{"compound": "AcNa2S3TeY", "space_group": "Pm, #6", "method": "r2SCAN meta-GGA", "mean distance from S to its 6 nearest neighbours [Å]": 2.981, "mean distance from Te to its 6 nearest neighbours [Å]": 3.156}
{"compound": "Ca4F4SSe", "space_group": "C2/m, #12", "method": "r2SCAN meta-GGA", "mean distance from S to its 6 nearest neighbours [Å]": 2.850, "mean distance from Se to its 6 nearest neighbours [Å]": 2.882}
{"compound": "Pb2S2SeSn2Te", "space_group": "Pmmm, #47", "method": "r2SCAN meta-GGA", "mean distance from S to its 6 nearest neighbours [Å]": 3.049}
{"compound": "MgPb4SSeTe3", "space_group": "Cm, #8", "method": "HSE06 hybrid DFT", "mean distance from S to its 6 nearest neighbours [Å]": 2.989, "mean distance from Te to its 6 nearest neighbours [Å]": 3.188}
{"compound": "In6SSb2Se3", "space_group": "Amm2, #38", "method": "r2SCAN meta-GGA", "mean distance from S to its 6 nearest neighbours [Å]": 2.902}
{"compound": "K2ThSnS4", "space_group": "P2/m", "method": "r2SCAN meta-GGA", "mean distance from S to its 6 nearest neighbours [Å]": 3.055}
{"compound": "BiS4Tl2Y", "space_group": "P2/m, #10", "method": "r2SCAN meta-GGA", "mean distance from S to its 6 nearest neighbours [Å]": 3.014}
{"compound": "SSeSr5Te3", "space_group": "Cm, #8", "method": "GGA-PBEsol", "mean distance from S to its 6 nearest neighbours [Å]": 3.082, "mean distance from Te to its 6 nearest neighbours [Å]": 3.263}
{"compound": "Sr6Te4SSe", "space_group": "C2/m", "method": "r2SCAN meta-GGA", "mean distance from S to its 6 nearest neighbours [Å]": 3.147, "mean distance from Te to its 6 nearest neighbours [Å]": 3.312}
{"compound": "Mg4PbSSe2Te2", "space_group": "Cm, #8", "method": "GGA-PBEsol", "mean distance from S to its 6 nearest neighbours [Å]": 2.782, "mean distance from Te to its 6 nearest neighbours [Å]": 2.957}
{"compound": "MgPbSn4S6", "space_group": "P2/m", "method": "GGA-PBEsol", "mean distance from S to its 6 nearest neighbours [Å]": 2.853}
{"compound": "K2YBiS4", "space_group": "P2/m", "method": "r2SCAN meta-GGA", "mean distance from S to its 6 nearest neighbours [Å]": 3.001}